DFT results

* C1 N1 Ti1 V1 (space group P4/nmm, tetragonal): PBEsol cell volume per atom 9.0 Å³/atom